Simulation summary

Crystal, Case, Functional, Remark, Result
clean rutile TiO2(110), "C atom (in CH3O; bonded to 3 H and O) of the adsorbed product of the step MeOH → OMe* + H* (MeOH dissociates at a bond to H), adsorption density 0.87 nm⁻²", r2SCAN+rVV10, the product may have lower forms, C-H bond length (min) 1.09 Å; maximum bond distance r_max(C–H) 1.10 Å; r(C-O) 1.41 Å; height z (z = 0 at the top heavy atom of the adsorbate-free surface) 1.7 Å
"Si(100)-(2×1) with every dimer capped by one NH2 and one H, the NH2 groups aligned on one side of the row", "C atom (bonded to 3 H and Ga; one of 3 alike) of intact adsorbed GaMe3, adsorption density 0.85 nm⁻²", r2SCAN+rVV10, -, C-H bond length (min) 1.09 Å; maximum bond distance r_max(C–H) 1.10 Å; r(C-Ga) 1.99 Å; height z (z = 0 at the top heavy atom of the adsorbate-free surface) 1.5 Å
"NiSi(010) (clean surface, Pnma indexing, b = shortest axis)", "C atom (in C6H18N3Sn; bonded to 3 H and N; one of 6 alike) of reacted Sn(NMe2)4 (split into C6H18N3Sn (on Ni and Si) and C2H6N (on Si)), adsorption density 0.44 nm⁻²", r2SCAN+rVV10, "the thin slab distorts; the surface is metastable, as it has a lower form; other products may be lower", C-H bond length (min) 1.09 Å; maximum bond distance r_max(C–H) 1.10 Å; r(C-N) 1.49 Å; height z (z = 0 at the top heavy atom of the adsorbate-free surface) 2.7 Å
low-cristobalite SiO2 (101) facet terminated by single silanols at 4.9/nm², "C atom (in C4H13N2OV; bonded to 3 H and N; one of 4 alike) of the adsorbed product of the step O-V(NMe2)3* + H2O → O-V(NMe2)2(OH)* + HNMe2 (earlier: V(NMe2)4 binds at O-H and loses NMe2 as HNMe2), adsorption density 0.61 nm⁻²", r2SCAN+rVV10, the product may have lower forms, C-H bond length (min) 1.09 Å; maximum bond distance r_max(C–H) 1.10 Å; r(C-N) 1.45 Å; height z (z = 0 at the top heavy atom of the adsorbate-free surface) 1.8 Å
hydroxylated (111) surface of bixbyite-type In2O3 with a bridging OH coverage of 3.4 nm⁻², "C atom (in C4H10Ga; bonded to 3 H and C; one of 2 alike) of the adsorbed product of the step O-H* + GaEt3 → O-GaEt2* + C2H6, adsorption density 0.56 nm⁻²", r2SCAN+rVV10, the product may have lower forms, C-H bond length (min) 1.09 Å; maximum bond distance r_max(C–H) 1.10 Å; interatomic distance between bonded C atoms 1.53 Å; height z (z = 0 at the top heavy atom of the adsorbate-free surface) 1.9 Å
clean (-111)-oriented monoclinic HfO2 surface, "C atom (in C6H18N3Sn; bonded to 3 H and N; C-N 1.45 Å) of the adsorbed product of the step Sn(NMe2)4 → Sn(NMe2)3* + NMe2*, adsorption density 0.76 nm⁻²", r2SCAN+rVV10, the product may have lower forms, C-H bond length (min) 1.09 Å; maximum bond distance r_max(C–H) 1.10 Å; height z (z = 0 at the top heavy atom of the adsorbate-free surface) 3.0 Å
hydroxylated rutile SnO2(110) with terminal OH groups at 4.7 per nm² and bridging OH groups at 4.7 per nm², "C atom (in C4H12N2Sn; bonded to 3 H and N; one of 4 alike) of the adsorbed product of the step O-H* + O-Sn(NMe2)3* → (O)2Sn(NMe2)2* + HNMe2 (earlier: Sn(NMe2)4 binds at O-H and loses NMe2 as HNMe2), adsorption density 0.78 nm⁻²", r2SCAN+rVV10, the product may have lower forms, C-H bond length (min) 1.09 Å; maximum bond distance r_max(C–H) 1.10 Å; r(C-N) 1.45 Å; height z (z = 0 at the top heavy atom of the adsorbate-free surface) 2.9 Å
bare Pt(111) surface, "C atom (bonded to 3 H and C; one of 2 alike) of intact adsorbed iPrOH, adsorption density 0.94 nm⁻²", r2SCAN+rVV10, -, C-H bond length (min) 1.09 Å; maximum bond distance r_max(C–H) 1.10 Å; interatomic distance between bonded C atoms 1.51 Å; height z (z = 0 at the top heavy atom of the adsorbate-free surface) 3.4 Å
amorphous Ta2O5 surface with OH at an areal density of 4.7 nm⁻², "C atom (in C7H12NOZr; bonded to 3 H and N; one of 2 alike) of the adsorbed product of the step O-Zr(C5H5)(NMe2)2* + H2O → O-Zr(C5H5)(NMe2)(OH)* + HNMe2 (earlier: ZrCp(NMe2)3 binds at O-H and loses NMe2 as HNMe2), adsorption density 0.79 nm⁻²", r2SCAN+rVV10, "one small patch, and a learned potential made the glass; the surface is metastable, as it has a lower form; the product may have lower forms", C-H bond length (min) 1.09 Å; maximum bond distance r_max(C–H) 1.10 Å; r(C-N) 1.44 Å; height z (z = 0 at the top heavy atom of the adsorbate-free surface) 1.7 Å
"clean, distorted cubic TaN(100) surface", "C atom (bonded to 3 H and Ga, and to Ta of the surface; one of 2 alike) of intact adsorbed GaMe3, adsorption density 0.65 nm⁻²", r2SCAN+rVV10, "the thin slab distorts; the surface is metastable, as it has a lower form", C-H bond length (min) 1.09 Å; maximum bond distance r_max(C–H) 1.10 Å; r(C-Ga) 2.04 Å; adsorbate–substrate bond distance d(C–Ta) 2.61 Å; height z (z = 0 at the top heavy atom of the adsorbate-free surface) 1.9 Å
Si0.5Ge0.5(100)-2×1 with 1 ML of Cl (one on every dimer atom), "C atom (in C8H24HfN4; bonded to 3 H and N; C-N 1.48 Å; one of 2 alike) of reacted Hf(NMe2)4 (turned into C8H24ClHfN4 (with Cl from the slab, on Si)), adsorption density 0.82 nm⁻²", r2SCAN+rVV10, one random arrangement of the alloy; other products may be lower, C-H bond length (min) 1.08 Å; maximum bond distance r_max(C–H) 1.10 Å; height z (z = 0 at the top heavy atom of the adsorbate-free surface) -0.3 Å
clean α-Al2O3(0001) slab, "C atom (bonded to 3 H and N; C-N 1.45 Å; one of 8 alike) of intact adsorbed Ta(NMe2)5, adsorption density 0.73 nm⁻²", r2SCAN+rVV10, "partly dissociated, with a bond stretched by over 18%; at best metastable, as a reacted form is lower", C-H bond length (min) 1.10 Å; maximum bond distance r_max(C–H) 1.11 Å; height z (z = 0 at the top heavy atom of the adsorbate-free surface) 2.5 Å
Mo(110) slab with a p(2×1) array of O adatoms in threefold-coordinated hollows (½ monolayer), "C atom (in C9H24HfN3; bonded to 2 H, N and C; one of 3 alike) of reacted Hf(NEtMe)4 (split into C9H24HfN3 (on Mo and O) and C3H8N (on Mo)), adsorption density 0.55 nm⁻²", r2SCAN+rVV10, other products may be lower, C-H bond length (min) 1.09 Å; maximum bond distance r_max(C–H) 1.10 Å; r(C-N) 1.46 Å; interatomic distance between bonded C atoms 1.53 Å; height z (z = 0 at the top heavy atom of the adsorbate-free surface) 4.5 Å
bare Ta(110), "C atom (in CH3; bonded to 3 H, and to 3 Ta of the surface; one of 2 alike) of reacted InMe3 (split into CH3In (on Ta) and 2 × CH3 (on Ta)), coverage 0.81 per nm²", r2SCAN+rVV10, other products may be lower, C-H bond length (min) 1.11 Å; maximum bond distance r_max(C–H) 1.12 Å; shortest C–Ta bond length to the surface 2.41 Å; maximum C–Ta bond distance to the substrate 2.45 Å; height z (z = 0 at the top heavy atom of the adsorbate-free surface) 1.7 Å
bare (111) face of Cu2O, "C atom (in C3H9Si; bonded to 3 H and Si; one of 3 alike) of reacted SiHMe3 (split into C3H9Si (on O) and OH (with O from the slab, with no bond to the surface)), adsorption density 0.81 nm⁻²", r2SCAN+rVV10, "another termination may be more stable; the surface is metastable, as it has a lower form; includes a rearrangement of the slab; other products may be lower", C-H bond length (min) 1.09 Å; maximum bond distance r_max(C–H) 1.10 Å; r(C-Si) 1.85 Å; height z (z = 0 at the top heavy atom of the adsorbate-free surface) 2.4 Å
hydroxylated (0001) slab of wurtzite ZnO (bridging OH: 5.6 nm⁻²), "C atom (in C8H21N2Sn; bonded to 3 H and N; one of 4 alike) of the adsorbed product of the step O-H* + Sn(tBu)(NMe2)3 → O-Sn(tBu)(NMe2)2* + HNMe2, adsorption density 0.92 nm⁻²", r2SCAN+rVV10, the slab has an unscreened polarization field; the product may have lower forms, C-H bond length (min) 1.09 Å; maximum bond distance r_max(C–H) 1.10 Å; r(C-N) 1.46 Å; height z (z = 0 at the top heavy atom of the adsorbate-free surface) 1.2 Å